At the LDA level, cubic BAs shows a calculated largest energy gap near the Fermi level of 1.123 eV and a calculated energy gap between occupied and unoccupied states of 1.123 eV. When it is measured, the band gap is 1.82 eV (zincblende).

According to HSE06, the TiV4Cr (010) surface (C2/m) (8.3 Å thin film) has a density of states within about 0.2 eV of the Fermi energy of 0.785 states/eV per atom.

At the r2SCAN level, a (10-11)-oriented film of Nb6Ni7 (approximately 8 Å thick, with Zr on the outermost Nb sites) shows a work function of 3.82 eV.

At the r2SCAN level, orthorhombic ZnSnN2 (Pna21) shows a calculated min. direct gap of 0.546 eV.

At the r2SCAN level, a neutral Co vacancy in HfCo2P2 (P-3m1) (30-atom cell) shows an average outward displacement of the defect's nearest neighbors of -0.036 Å and a greatest distance moved by any host atom of 0.118 Å.

At the HSE06 level, pyrochlore-type Sc2Si2O7 shows a calculated largest energy gap near the Fermi level of 5.679 eV and a calculated energy gap between occupied and unoccupied states of 5.679 eV.

According to OFR2, LaPtSb (P63mc) has a density of states within about 0.4 eV of the Fermi energy of 0.338 states/eV per atom.

According to HSE06, the (11-20) surface of RuIr (P-6m2) (4.1 Å film) has a density of states within about 0.2 eV of the Fermi energy of 1.031 states/eV per atom.